DFT results

Calculations on a neutral Si antisite on the Ge site (SiGe) (site 4 of 7) in Ge7Si4Sn (space group P3m1) (48-atom cell, μ_i = μ_i(pure element)) with optB86b-vdW (remark: doubtful: it includes the strain energy of another functional's geometry) yield a defect formation energy of 0.00 eV.
With r2SCAN, we obtain for a (10-11)-oriented Al2Si2Sr surface (space group P-3m1) (d_slab = 13.0 Å) a work function of 3.52 eV.
Calculations on a (0001)-oriented Fe3Sn surface (space group P6_3/mmc) (d_slab = 8.5 Å) with PBEsol yield a work function of 4.66 eV.
Calculations on a (100)-oriented Si2TiV surface (space group Immm) (d_slab = 3.4 Å) with r2SCAN yield a density of states within about 0.2 eV of the Fermi level of 0.864 states/eV per atom.
With PET-MAD-S 1.6 (machine-learned potential), we obtain for a neutral Si-on-Ir antisite in IrCo3GeSi3 (space group R3) (32-atom cell, from the pure elements) a defect formation energy of 3.44 eV.
Calculations on Co3Fe2Mn3 (space group Pmmm) with PBE (remark: doubtful) yield a net moment of 0.57 μB/atom.
Calculations on a two-dimensional crystal of gallium(II) telluride (GaTe) (space group R3m) (2L) with r2SCAN+D3(BJ) yield an electron affinity of 3.85 eV.
With PBEsol, we obtain for HfMoO5 (space group Pm) a lattice constant a of 3.913 Å, a lattice constant b of 3.762 Å, a lattice constant c of 6.454 Å, a density of 6.263 g/cm³, a mean distance to the nearest neighbour of 1.878 Å and a mean distance from Mo to its 6 nearest neighbours of 1.919 Å.